Simulation summary

1. SiCO<sub>4</sub> in C222<sub>1</sub>, No. 20, Ge<sub>Si</sub>, substitution level 1/4: GGA-PBEsol (remark: doubtful) ΔE<sub>sub</sub> 3.33 eV
2. Nb<sub>4</sub>Ta<sub>4</sub>CP<sub>7</sub> in Imm2, No. 44: GGA-PBE D<sub>calc</sub> 8.880 g/cm3, ⟨d<sub>NN</sub>⟩ 2.461 Å, unit cell dimension a 6.575 Å, lattice parameter b 6.590 Å, c 11.43 Å, average distance d<sub>avg</sub> from P to the 6 nearest atoms 2.535 Å
3. rock-salt NbC in Fm-3m, No. 225, (001) slab, 11.1 Å slab: RPBE work function Φ 3.49 eV [lab value: NbC (Fm-3m): work function 3.8 eV]
4. L12 MnNi3 in Pm-3m, (111) surface, 8.2 Å film: GGA-PBE ⟨d<sub>NN</sub>⟩ 2.486 Å, distance between the top and bottom atomic planes of the slab 6.308 Å, smallest interatomic separation 2.479 Å
5. Sn<sub>2</sub>AuIrZr<sub>2</sub> in R3m, No. 160: GGA-PBE computed smallest direct gap 1.443 eV
6. beta-GaSe, atomically thin sheet, 1L: PET-OMat-S+D3(BJ) (machine-learned potential) cleavage energy E<sub>cl</sub> 0.29 J/m^2
7. PdPtFe<sub>2</sub> in Pmmm, No. 47, (110) slab, 8.7 Å slab: GGA-PBEsol ⟨d<sub>NN</sub>⟩ 2.594 Å, distance between the top and bottom atomic planes of the slab 6.508 Å, smallest interatomic separation 2.583 Å
8. CuAuSb<sub>2</sub> in P-3m1, No. 164, (10-10) slab, 14.8 Å slab: PBEsol+D3 computed E<sub>g</sub> 0.00 eV
9. TaCrO<sub>4</sub> in Cmmm, No. 65, Hf<sub>Ta</sub>, substitution level 1/4: PW91 net magnetic moment of the simulation cell (spin only) 11 Bohr magnetons, largest on-site spin moment 2.651 Bohr magnetons
10. W3MoTe8 in Pm: LDA electronic DOS in a window of about ±0.4 eV centered on the Fermi energy 0.317 states/eV per atom
11. SnAu2Ag4In5 in Cm: PET-MAD-S 1.6 (machine-learned potential) (remark: doubtful: it relaxed to a cell whose proportions differ from the given one's by over 8%) V/N 21.7 A^3/atom
12. ordered WGe<sub>0.25</sub>Si<sub>1.75</sub> in Amm2, No. 38, As<sub>Si</sub> (site 3 of 5), substitution level 1/14: revPBE electronic DOS in a window of about ±0.4 eV centered on the Fermi energy 0.186 states/eV per atom